Computed values

[ωB97M-V//r²SCAN+rVV10] Si(001)-2x1:Cl, reaction GeH4(g) + Cl* → H* + GeH3Cl(g) (exchange with a surface group; the two bonds swap partners) at a surface Si atom, 2.36 nm² cell (remark: not checked against measurements): adsorption energy before reaction (negative if bound) = -0.14 eV, reaction energy from separated reactants to separated products = 0.24 eV, reaction energy ΔE, separated reactants → adsorbed products (before desorption) = 0.08 eV, ΔE_des of the gaseous product = 0.16 eV
[HSE06-D3(BJ)//r²SCAN+rVV10] Si0.5Ge0.5(100)-2×1 capped with one H per dimer atom, etch step (*Ge)2(*SiH)GeH + HF(g) → (*Ge)2GeHF + *SiH2 (HF breaking the Ge-Si dimer bond), 1.22 nm² cell (remark: not checked against measurements; one random arrangement of the alloy): adsorption energy before reaction (negative if bound) = -0.14 eV, reaction energy referenced to the separated reactants = -0.35 eV
[r²SCAN+rVV10] amorphous SiO2 with 4.1 OH per nm², etch step (*O)3SiF + H2S(g) → (*O)2SiF(SH) + *OH (H2S breaking the Si-O back bond), at the Si that starts bonded to F at 1.58, O at 1.60, O at 1.61 and O at 1.63 Å, whose 1.63 Å bond breaks, 1.45 nm² cell (remark: not checked against measurements; one patch of a glass that a learned potential made; one site of one small amorphous model; the reference surface relaxed to a lower form; the surface is metastable, as it has a lower form): reactant adsorption energy (negative if bound) = -0.43 eV, ΔE_rxn from isolated reactants to product = -0.37 eV
[HSE06-D3(BJ)//r²SCAN+rVV10] hydroxylated wurtzite ZnO(0001), OH_br density = 5.6 nm⁻² (br = bridging), reaction O-H* + GaMe3 → O-GaMe2* + CH4 (first ligand exchange), 1.08 nm² cell (remark: not checked against measurements; a more strongly bound state lies off this path; the polar slab has an unscreened field): adsorption energy before reaction (negative if bound) = -1.54 eV
[rev-vdW-DF2//r²SCAN+rVV10] Cl-covered Ge(111), reaction SiH2Cl2(g) + Cl* → H* + SiHCl3(g) (exchange with a surface group; the two bonds swap partners) at a surface Ge atom, 1.25 nm² cell (remark: not checked against measurements): adsorption energy before reaction (negative if bound) = -0.22 eV, reaction energy from separated reactants to separated products = -0.27 eV, reaction energy ΔE, separated reactants → adsorbed products (before desorption) = -0.54 eV, ΔE_des of the gaseous product = 0.27 eV
[r²SCAN+rVV10] β-Si3N4(0001) with 6.0 surface NH2 and 6.0 surface NH species per square nanometre, reaction N-H* + Si2H6 → N-SiH3* + SiH4 (first ligand exchange), 1.50 nm² cell (remark: not checked against measurements): adsorption energy before reaction (negative if bound) = -0.33 eV, reaction energy from separated reactants to separated products = -0.70 eV, reaction energy ΔE, separated reactants → adsorbed products (before desorption) = -0.91 eV, ΔE_des of the gaseous product = 0.21 eV
[ωB97M-V//r²SCAN+rVV10] fluorinated α-Al2O3 (0001) surface with an F coverage of 10.2 nm⁻², ligand transfer F* + SiHCl(CH3)2 → Cl* + SiHF(CH3)2, which hands Cl to a top Al atom (originally bonded to 2 O and 2 F), 1.37 nm² cell (remark: not checked against measurements; the starting site has a lower form): adsorption energy before reaction (negative if bound) = -0.77 eV, reaction energy from the separated reactants to the separated products = -0.21 eV, reaction energy before product desorption, relative to the separated reactants = -0.89 eV, energy change on desorption of the gaseous product = 0.68 eV
[HSE06-D3(BJ)//r²SCAN+rVV10] amorphous InGaZnO4 with 6.9 OH per nm², reaction O-H* + InCl3 → O-InCl2* + HCl (first ligand exchange), 1.16 nm² cell (remark: not checked against measurements; one patch of a glass that a learned potential made): reactant adsorption energy (negative if bound) = -2.24 eV, reaction energy from separated reactants to separated products = -0.65 eV, energy of the separated products relative to the separated reactants for the best site identified = -0.98 eV, ΔE (separated reactants → adsorbed products, before desorption) = -0.98 eV, energy required to desorb the gaseous product = 0.33 eV
[rev-vdW-DF2//r²SCAN+rVV10] clean Si(001)-2×1 with a single P atom immediately beneath the site, reaction GeH4(g) → GeH3* + H* (dissociative adsorption) at the two atoms of one dimer (bare Si and bare Si), 2.36 nm² cell (remark: not checked against measurements): adsorption energy before reaction (negative if bound) = -0.35 eV, energy of reaction, from isolated reactants to product = -2.18 eV
[RPBE//r²SCAN+rVV10] otherwise H-covered 4H-SiC(0001), reaction SiHCl3(g) → SiCl3* + H* (dissociative adsorption) at two neighbouring top atoms (bare Si and bare Si), 0.98 nm² cell (remark: not checked against measurements; its electronic state is in doubt): adsorption energy before reaction (negative if bound) = 0.19 eV, energy of reaction, from isolated reactants to product = -1.70 eV